Simulation summary

| Formula | Functional | Shortest adsorbate-to-substrate C–Ir bond distance [Å] | Longest C–C bond in the adsorbed species [Å] |
|---|---|---|---|
| cyclo[C(C)CHCHCHCH]* on Ir(211) | rev-vdW-DF2 | 1.99 | 1.48 |